Calculated properties

We ran PBE+D3(BJ) on Al4Te2SeS (#156) and found that its min. optical phonon freq. at Γ (imag. as negative) is 22.83 cm^-1.

We ran PBEsol on rutile (titanium dioxide) (biaxial ε∥ = +2.4%, (001) plane) and found that its min. optical phonon freq. at Γ (imag. as negative) is -83.50 cm^-1, its average high-frequency dielectric constant is 7.812 and its zero-frequency electronic refractive index (directional average) is 2.795. Experimentally, unstrained TiO2 (rutile, P42/mnm) has an electronic permittivity of 7 and a refractive index of 2.72.

We ran MACE-MPA-0 (machine-learned potential) on SrPbTi2O6 (#25) and found that its min. optical phonon freq. at Γ (imag. as negative) is 67.32 cm^-1.

We ran PBEsol on RbAlO2 (rubidium aluminate) (#227) (in the unit cell of CsAlO2) and found that its min. optical phonon freq. at Γ (imag. as negative) is -121.4 cm^-1 and its average high-frequency dielectric constant is 2.831.